DFT results

| formula | symmetry | system | method | result |
|---|---|---|---|---|
| Ni5Cu | P-6m2 | - | DFT-PBEsol | near-Fermi-level density of states (DOS, window half-width ≈ 0.2 eV) 1.681 states/eV per atom; degree of spin polarisation around E_F -77.83 %; highest spin moment of any atom 0.672 Bohr magnetons |
| Ba1 Fe2 O6 Sr1 | #123 | +6.75% shear strain between [001] and [100] | vdW-DF | near-Fermi-level density of states (DOS, window half-width ≈ 0.2 eV) 0.224 states/eV per atom; highest spin moment of any atom 2.906 Bohr magnetons |